compound, space group, system, method, result
hexagonal strontium zinc silicide (SrZnSi), P63/mmc, "(10-12) slab, outermost layer ZnSi, subsurface 2 Sr", r2SCAN meta-GGA, outward relaxation of surface Si atoms relative to the slab center -0.17 Å; outward relaxation of surface Zn atoms relative to the slab center -0.22 Å
rhombohedral intermetallic NiCu3, R-3m, "(10-11) slab, outermost layer half a plane of Cu, subsurface Cu and Ni", r2SCAN meta-GGA, outward relaxation of surface Cu atoms relative to the slab center -0.10 Å
orthorhombic ordered Hg0.5Cd0.5Te, Pmn21, "(100) slab, outermost layer HgCdTe2, subsurface HgCdTe2", r2SCAN+rVV10, outward relaxation of surface Hg atoms relative to the slab center -0.59 Å; outward relaxation of surface Cd atoms relative to the slab center -0.61 Å; outward relaxation of surface Te atoms relative to the slab center 0.21 Å
rock-salt barium telluride, Fm-3m, "(110) slab, outermost layer half a plane of BaTe, subsurface BaTe", r2SCAN+rVV10, outward relaxation of surface Ba atoms relative to the slab center -0.22 Å; outward relaxation of surface Te atoms relative to the slab center -0.06 Å
triclinic calcium carbonate, P-1, "(-111) slab, outermost layer 2 O, subsurface O", r2SCAN meta-GGA, outward relaxation of surface O atoms relative to the slab center -0.07 Å
BaY2NiO5, Immm, "(100) surface, ending in BaY2NiO5 over BaY2NiO5", r2SCAN+U, outward relaxation of surface Y atoms relative to the slab center -0.17 Å; outward relaxation of surface Ni atoms relative to the slab center 0.01 Å; outward relaxation of surface Ba atoms relative to the slab center -0.32 Å
orthorhombic cesium manganese telluride (Cs2Mn3Te4), Ibam, "(001) slab, outermost layer half a plane of Cs, subsurface 2 Te", r2SCAN+rVV10, outward relaxation of surface Cs atoms relative to the slab center -0.42 Å
LaI3, Cmcm, "(021) surface, ending in I over La", r2SCAN+rVV10, outward relaxation of surface I atoms relative to the slab center -0.04 Å
tetragonal Ge1 In4 S3, I4/mmm, "(101) slab, outermost layer half a plane of InS, subsurface InS and InGe", r2SCAN meta-GGA, outward relaxation of surface In atoms relative to the slab center -0.18 Å; outward relaxation of surface S atoms relative to the slab center -0.02 Å
hexagonal aluminum selenite, P63/m, "(10-10) slab, outermost layer O, subsurface Se and 2 O", r2SCAN meta-GGA, outward relaxation of surface O atoms relative to the slab center -0.41 Å
Cs3Y2(NH2)9, R-3c, "(11-20) surface, ending in 2 H over 2 H and 2 Cs", r2SCAN meta-GGA, outward relaxation of surface H atoms relative to the slab center 0.01 Å
rhombohedral tin telluride (Sn5Te6), R-3m, "(10-11) slab, outermost layer half a plane of Sn, subsurface Te, Te, Sn, Te and Sn", r2SCAN+rVV10, outward relaxation of surface Sn atoms relative to the slab center -0.07 Å
AgNbO(SeO3)2, Cmcm, "(100) surface, ending in Se over O", r2SCAN+rVV10, outward relaxation of surface Se atoms relative to the slab center -0.06 Å
orthorhombic magnesium zirconium oxide (MgZr2O5), Cmcm, "(110) slab, outermost layer 2 O, subsurface O", r2SCAN meta-GGA, outward relaxation of surface O atoms relative to the slab center -0.09 Å
tetragonal tristrontium aluminate, I4/mmm, "(101) slab, outermost layer AlO, subsurface O", r2SCAN meta-GGA, outward relaxation of surface Al atoms relative to the slab center -0.17 Å; outward relaxation of surface O atoms relative to the slab center 0.13 Å
trigonal manganese(II) hexacyanoferrate(II), P-31m, "(10-10) slab, outermost layer 2 N, subsurface Mn", r2SCAN meta-GGA, outward relaxation of surface N atoms relative to the slab center -0.08 Å
orthorhombic intermetallic LaPtZn3, Cmcm, "(101) slab, outermost layer Zn, subsurface LaPtZn", r2SCAN meta-GGA, outward relaxation of surface Zn atoms relative to the slab center 0.01 Å
monoclinic ruthenium monosilicide, C2/m, "(20-1) slab, outermost layer Si, subsurface Ru", r2SCAN meta-GGA, outward relaxation of surface Si atoms relative to the slab center -0.21 Å
SrAg2Sn2, I4/mmm, "(103) surface, ending in Ag over Sn", r2SCAN meta-GGA, outward relaxation of surface Ag atoms relative to the slab center -0.56 Å
fluorite hafnia, -, "(111) slab, outermost layer O, subsurface Hf", r2SCAN meta-GGA, outward relaxation of surface O atoms relative to the slab center 0.01 Å
kutnohorite CaMn(CO3)2, -, "(01-12) slab, outermost layer half a plane of O, subsurface half a plane of C2O2, half a plane of O and CaMn", r2SCAN+U, outward relaxation of surface O atoms relative to the slab center -1.76 Å
orthorhombic yttrium rhodium silicide (Y3RhSi2), Pnma, "(101) slab, outermost layer Y, subsurface Y and YSi2", r2SCAN meta-GGA, outward relaxation of surface Y atoms relative to the slab center -0.16 Å
tetragonal palladium zinc phosphide (Pd5ZnP), P4/mmm, "(101) slab, outermost layer half a plane of Pd, subsurface Pd and Pd", r2SCAN meta-GGA, outward relaxation of surface Pd atoms relative to the slab center -0.21 Å
monoclinic barium platinum oxide (Ba3Pt2O7), Cc, "(010) slab, outermost layer BaO, subsurface BaPt", r2SCAN meta-GGA, outward relaxation of surface O atoms relative to the slab center -0.34 Å; outward relaxation of surface Ba atoms relative to the slab center -0.14 Å
orthorhombic intermetallic CaPtGa, Pnma, "(101) slab, outermost layer Ca2Pt, subsurface Ga", r2SCAN meta-GGA, outward relaxation of surface Ca atoms relative to the slab center 0.04 Å; outward relaxation of surface Pt atoms relative to the slab center -0.51 Å
monoclinic bismuth(III) selenide, P21/m, "(101) slab, outermost layer Bi2Se3, subsurface Bi2Se3", r2SCAN+rVV10, outward relaxation of surface Bi atoms relative to the slab center -0.14 Å
tetragonal erbium iron germanide (ErFe2Ge2), I4/mmm, "(001) slab, outermost layer half a plane of Er, subsurface Ge", r2SCAN meta-GGA, outward relaxation of surface Er atoms relative to the slab center -0.39 Å
triclinic calcium cobalt oxide (Ca2Co3O8), P-1, "(01-1) slab, outermost layer O, subsurface O and CaCo", r2SCAN+U, outward relaxation of surface O atoms relative to the slab center -0.10 Å
tetragonal scandium bismuth oxide (Sc4Bi2O), I4/mmm, "(001) slab, outermost layer Sc, subsurface Bi", r2SCAN meta-GGA, outward relaxation of surface Sc atoms relative to the slab center -0.38 Å
LaC6N9, Cmcm, "(010) surface, ending in N over 2 C", r2SCAN meta-GGA, outward relaxation of surface N atoms relative to the slab center -0.08 Å
orthorhombic Al1 N1 O2 Zn2, Cmc21, "(010) slab, outermost layer AlN, subsurface Zn2O2", r2SCAN meta-GGA, outward relaxation of surface Al atoms relative to the slab center -0.31 Å; outward relaxation of surface N atoms relative to the slab center 0.09 Å
orthorhombic strontium tin selenide (SrSn2Se3), Immm, "(101) slab, outermost layer half a plane of SrSe, subsurface SnSe", r2SCAN+rVV10, outward relaxation of surface Sr atoms relative to the slab center -0.02 Å; outward relaxation of surface Se atoms relative to the slab center -0.01 Å